OFR2 gives Y4LaIn3O12 in P-1 (remark: doubtful: it includes the strain energy of another functional's geometry) an energy of formation of -2.85 eV/atom.
PET-OMAD-S (machine-learned potential) predicts that Pb5Sn2Se7 in Immm (Immm order with 43% unlike pairs) has an energy of formation of -0.50 eV/atom.
PBEsol gives FeRh2Te4 in P-1 an energy of formation of -0.30 eV/atom.
r²SCAN predicts that RuGaH6 in R-3 has an energy of formation of 0.35 eV/atom.
r²SCAN gives Fe3NiS6 in R-3 (remark: doubtful) an energy of formation of -0.40 eV/atom.
LDA predicts that SrGaP2O8 in C2/m (remark: doubtful: it includes the strain energy of another functional's geometry) has an energy of formation of -2.59 eV/atom.
r²SCAN predicts that Nb4CrFeB4 in P4/m (remark: doubtful: it includes the strain energy of another functional's geometry) has an energy of formation of -0.65 eV/atom.
LDA gives ferroelectric orthorhombic ZrO2 (remark: doubtful: it includes the strain energy of another functional's geometry) an energy of formation of -3.83 eV/atom. Measurements on ZrO2 (monoclinic, P21/c) find a formation enthalpy of -261.5 kcal/mol (298 K).
MACE-MPA-0 (machine-learned potential) predicts that ScGe3O6H3 in R3m has an energy of formation of -1.52 eV/atom.
vdW-DF2 predicts that La2FeGaC in P4/mmm has an energy of formation of -0.38 eV/atom.
MACE-MPA-0 (machine-learned potential) gives Cd5HgS5Te in P3m1 an energy of formation of -0.51 eV/atom.
revTPSS gives Ru7Al in Fm-3m (remark: doubtful: it includes the strain energy of another functional's geometry) an energy of formation of 0.03 eV/atom.
r²SCAN gives Heusler MnCo2Sb in Fm-3m an energy of formation of -0.19 eV/atom.
TM predicts that Mg3RuPd2Sn3 in P-62m (remark: doubtful: it includes the strain energy of another functional's geometry) has an energy of formation of -0.47 eV/atom.
PBEsol gives SrZrO3 in Cmcm an energy of formation of -3.40 eV/atom. As measured, SrZrO3 (Pnma) has a formation enthalpy of -1767.3 kJ/mol (298 K).
HSE06 gives CsZn2I5 in C2 an energy of formation of -1.08 eV/atom.
r²SCAN predicts that PdO2F in C2221 has an energy of formation of -0.57 eV/atom.
PBEsol predicts that NbRh3B in Pm-3m has an energy of formation of -0.28 eV/atom.
r²SCAN predicts that Ni7AgIn4 in Imm2 has an energy of formation of 0.03 eV/atom.
HSE06 predicts that Nb3NiO8 in Cm (remark: doubtful: it includes the strain energy of another functional's geometry) has an energy of formation of -2.49 eV/atom.
MACE-MPA-0 (machine-learned potential) gives Mg2Fe10As3P in C2 (remark: doubtful: it relaxed to a cell whose proportions differ from the given one's by over 8%) an energy of formation of -0.09 eV/atom.
RPA@r2SCAN gives Mg3SiO in Pm-3m an energy of formation of -1.15 eV/atom.
PBEsol predicts that Ag10Au2In3Sn in Pmmm has an energy of formation of -0.07 eV/atom.
PET-OMat-S (machine-learned potential) gives Ni2AgIr4 in Imm2 an energy of formation of 0.12 eV/atom.
r²SCAN gives Cu2Tl2SiGeSe8 in C2 an energy of formation of -0.35 eV/atom.
r2SCAN+SOC predicts that CaInSn4 in Immm (remark: doubtful: it includes the strain energy of another functional's geometry) has an energy of formation of -0.21 eV/atom.
r²SCAN predicts that Ga4Al3P2As5 in R3m has an energy of formation of -0.55 eV/atom.
PBEsol gives Ti2NbVO8F2 in Cm an energy of formation of -2.87 eV/atom.
LDA gives CdHg4SeTe4 in Imm2 an energy of formation of -0.14 eV/atom.
LDA gives BiInF6 in R-3 (remark: doubtful: it includes the strain energy of another functional's geometry) an energy of formation of -2.62 eV/atom.
r2SCAN+rVV10 predicts that FeCo3Pd4Ni6 in Pm has an energy of formation of 0.06 eV/atom.
MACE-MPA-0 (machine-learned potential) predicts that LaScP2 in R-3m has an energy of formation of -1.49 eV/atom.